DFT results

NiHf(BO3)2 [Pnn2] by r2SCAN+U → density 5.67 g/cm³, energy above competing phases 56 meV/atom
monoclinic Co32IrB31 [Cm, no. 8] by r²SCAN → density 8.00 g/cm³, energy above competing phases 85 meV/atom, cohesive energy 5.67 eV/atom, states at Fermi level 0.31 per eV per atom
Co2Ni [Immm] by r²SCAN → density 9.19 g/cm³, energy above competing phases 40 meV/atom, cohesive energy 4.68 eV/atom, states at Fermi level 1.06 per eV per atom
hexagonal KThPt4 [P6/mmm, no. 191] by r²SCAN → density 11.87 g/cm³, energy above competing phases 133 meV/atom, cohesive energy 5.64 eV/atom, states at Fermi level 0.92 per eV per atom
triclinic TlLa16Ir15O48 [P-1, no. 2] by r2SCANh → density 9.88 g/cm³
trigonal LiNi2Sn2 [P-3m1, no. 164] by r²SCAN → density 7.35 g/cm³, energy above competing phases 43 meV/atom, cohesive energy 3.69 eV/atom, states at Fermi level 0.33 per eV per atom
Zr3Pb2C2 [R-3m] by GGA-PBEsol → density 9.36 g/cm³, energy above competing phases 75 meV/atom, states at Fermi level 0.33 per eV per atom
monoclinic Zr5Pd5Cu2Au8 [P2/c, no. 13] by r²SCAN → density 13.14 g/cm³, energy above competing phases 25 meV/atom, cohesive energy 4.82 eV/atom, states at Fermi level 0.43 per eV per atom
monoclinic AgCd2GaSe2S2 [Cm, no. 8] by r2SCAN+rVV10 → density 5.26 g/cm³, energy above competing phases 84 meV/atom, cohesive energy 3.14 eV/atom
triclinic Sc2Hf3GeSe10 [P-1, no. 2] by r²SCAN → density 5.94 g/cm³, energy above competing phases 38 meV/atom, cohesive energy 5.00 eV/atom
triclinic GeAs2O7 [P-1, no. 2] by r2SCAN+rVV10 → density 4.32 g/cm³, energy above competing phases 8 meV/atom, cohesive energy 4.46 eV/atom
monoclinic Co7Pt3 [C2/m, no. 12] by r²SCAN → density 13.32 g/cm³, energy above competing phases 41 meV/atom, cohesive energy 5.09 eV/atom, states at Fermi level 0.70 per eV per atom
triclinic Cu14Hg6CdIn13BS35 [P1, no. 1] by r2SCANh → density 5.30 g/cm³
cubic Na2Pt3P [P4_332, no. 212] by r²SCAN → density 11.34 g/cm³, energy above competing phases -35 meV/atom, cohesive energy 4.39 eV/atom, states at Fermi level 0.23 per eV per atom
SiC [Cmc21] by r²SCAN → density 3.15 g/cm³, energy above competing phases 64 meV/atom, cohesive energy 6.38 eV/atom [experimental value: SiC (4-layer polytype, P63mc): density = 3.2 g/cm³ (ceramic, sintered, mixed 4H/6H, powder with 1.69 wt% O); SiC (zincblende, F-43m): cohesive energy = 6.15 eV per atom]
Hg3BeSe4 [I-42m] by r2SCAN+rVV10 → density 7.59 g/cm³, energy above competing phases 38 meV/atom, cohesive energy 2.50 eV/atom